Calculated properties

hydroxylated monoclinic HfO2(-111), with 2.3 terminal OH, 2.3 bridging OH and 2.3 H2O per nm², recoil ejection of Hf from the surface, kick along the outward normal to the Hf atom, which has 6 Hf-O bonds to the surface and lies 2.31 Å below the highest atom, 1.31 nm² cell at 0 K, one trajectory after a recoil of 20.85 eV, the departing fragment being the kicked atoms with any ligands that hung on them, less any that have broken away / r2SCAN molecular dynamics (remark: may be off, as the trajectory didn't conserve energy well) / local magnetic moment of the ejected fragment (atomic spheres) at 122.8 fs: 0.00 μ_B / local magnetic moment of the ejected fragment (atomic spheres) at 155.8 fs: 0.00 μ_B / local magnetic moment of the ejected fragment (atomic spheres) at 194.89 fs: 0.00 μ_B / local magnetic moment of the ejected fragment (atomic spheres) at 249.37 fs: 0.00 μ_B / local magnetic moment of the ejected fragment (atomic spheres) at 298.88 fs: 0.00 μ_B / local magnetic moment of the ejected fragment (atomic spheres) at 346.42 fs: 0.00 μ_B